InGaZnO4 [P2/m, #10], Pt on the Ga site, Ga and Zn ordered in rows, charge +2, spin 1/2, about C1 symmetry, nucleus: Pt with 5 O at 1.85 to 2.03 Å, part of the defect and with the most spin / HSE06 hybrid DFT (remark: transition-metal guests' couplings missed their lab check; the orbital term is left out, and may be large) / axial component (A∥ − A_iso)/2 of the ¹⁹⁵Pt hyperfine tensor -255 MHz
c-Si, O–Pt complex (O_i–Pt_Si), charge -1, spin 1/2, about Cs symmetry, nucleus: Pt with 4 Si at 2.29 to 2.34 Å, part of the defect and with the most spin / HSE06 hybrid DFT (remark: transition-metal guests' couplings missed their lab check; sensitive to the k-mesh; rough, as it's sensitive to the k-mesh; the orbital term is left out, and may be large) / axial component (A∥ − A_iso)/2 of the ¹⁹⁵Pt hyperfine tensor 279 MHz
wurtzite GaN [P6_3mc, #186], Pt on the Ga site, charge 0, spin 3/2, about C3v symmetry, nucleus: Pt with 4 N at 2.09 to 2.10 Å, part of the defect and with the most spin / r2SCAN on HSE06 geometries (remark: transition-metal guests' couplings missed their lab check; the orbital term is left out, and may be large; in a test radical the isotropic part was over 25% off the all-electron value) / axial component (A∥ − A_iso)/2 of the ¹⁹⁵Pt hyperfine tensor 2.32 MHz
β-Si3N4, interstitial Pt atom, charge -1, spin 1/2, about C3h symmetry, nucleus: Pt with 9 N at 2.55 to 2.93 Å and 3 Si at 2.58 Å, part of the defect and with the most spin / r2SCAN on HSE06 geometries (remark: transition-metal guests' couplings missed their lab check; this charge is never the stable one; the orbital term is left out, and may be large; in a test radical the isotropic part was over 25% off the all-electron value) / axial component (A∥ − A_iso)/2 of the ¹⁹⁵Pt hyperfine tensor 18.9 MHz
α-quartz SiO2, Pt on the Si site, charge +1, spin 1/2, about C2 symmetry, nucleus: Pt with 4 O at 1.83 to 1.89 Å, part of the defect and with the most spin / HSE06 hybrid DFT (remark: transition-metal guests' couplings missed their lab check; the ground state is unsure; the orbital term is left out, and may be large) / axial component (A∥ − A_iso)/2 of the ¹⁹⁵Pt hyperfine tensor -56.3 MHz